Within HSE06+D3(BJ), neutral V_Hg in cadmium mercury sulfide (CdHg2S3) (C2) (24-atom host supercell, chemical potentials taken from the elemental phases) (remark: doubtful: it includes the strain energy of another functional's geometry) is found to have a formation energy of 2.4 eV.

Within r2SCAN, Lu_Ca in strontium calcium arsenide (SrCa2As2) (P-3m1) (substitution level 1/12) is found to have a substitution energy of 0.8 eV.

The (10-10) face of intermetallic MgHf2Pt4Zn (R-3m) (thickness t = 6.5 Å) was studied in HISS, where its calculated band gap equals 0.0 eV.

Neutral V_Al (next to 8 Al and 4 Cu) in intermetallic IrCuAl6 (P4/mmm) (supercell size: 32 atoms) was studied in r2SCAN, where its mean outward shift of the defect site's first shell of neighbours equals -0.027 Å and its largest shift of a host atom equals 0.074 Å.

Within r²SCAN+SOC, neutral Pd_Ag in intermetallic PdAu9Ag2 (P4/mmm) (24-atom host supercell, chemical potentials taken from the elemental phases) (remark: doubtful: it includes the strain energy of another functional's geometry) is found to have a formation energy of -0.2 eV.

Within PBEsol+D3, Ca4H3F5 (P-43m) is found to have a hole mass (harmonic mean over directions) of 2.132 m_e, a shear modulus (Hill average) of 38.25 GPa, a Young's modulus (Hill average) of 96.82 GPa, a highest zone-centre vibration of the computed cell of 996.2 cm⁻¹, an energy of mixing from CaF2 and CaH2 in the Fm-3m structure of 6.789 meV/atom and a Poisson's ratio (Hill average) of 0.266.

Within AM05, manganese platinum oxide (MnPt3O6) (Cmmm) (remark: not the ground state; doubtful: the moment doesn't fit the electron count, so bands are partly filled on this k-mesh) is found to have a largest spin moment on one atom of 4.444 μB.

Neutral V_In (next to 12 Sr) in strontium indium oxide (Sr7In3O2) (P2/m) (24-atom host supercell, chemical potentials taken from the elemental phases) was studied in r²SCAN+SOC, where its formation energy equals 2.8 eV.

titanium mercury chloride (Ti2HgCl4) (C2/m) was studied in MACE-MPA-0+D3(BJ) (machine-learned potential), where its shear modulus (Hill average) equals 9.79 GPa, its Young's modulus (Hill average) equals 24.12 GPa and its Poisson's ratio (Hill average) equals 0.232.

Within HSE06, a (11-20) surface slab of intermetallic RuAgCu2 (roughly 8 angstroms thick) is found to have a calculated band gap of 0.0 eV.

The (010) surface of In2CrTeO8 (Cmmm) (3.4 Å film) was studied in MS0, where its electron affinity equals 5.9 eV.

Neutral V_Co (next to 12 Co) in intermetallic IrCo4 (I4/mmm) (supercell size: 25 atoms) was studied in PBEsol+DMFT, where its largest lasting moment of a d shell in the paramagnet equals 0.951 μB and its largest instantaneous moment of a d shell equals 1.677 μB.